{"formula": "CoPd2PtSe6", "sg": "R-3", "xc": "r²SCAN", "formation energy from the elements [eV atom⁻¹]": -0.3}